Calculated properties

When the Pt(111) slab with a single Rh-for-Pt substitution at 2.3 Å depth is calculated with rev-vdW-DF2, the Δz of Rh from the topmost clean-surface atoms (positive outward) is -2.32 Å, the displacement Δr of Rh from its nominal lattice site is 0.02 Å, the nearest Rh–Pt separation is 2.76 Å, the Rh Bader charge is 0.28 e and the maximum host-atom displacement is 0.04 Å.

We ran rev-vdW-DF2 on Rh_Ni in NiAl(100) (Al-terminated, site depth 4.3 Å) and found that its Δz of Rh from the topmost clean-surface atoms (positive outward) is -4.27 Å, its displacement Δr of Rh from its nominal lattice site is 0.03 Å, its nearest Rh–Al separation is 2.53 Å, its nearest Rh–Ni separation is 2.87 Å, its Rh Bader charge is -2.51 e and its maximum host-atom displacement is 0.07 Å.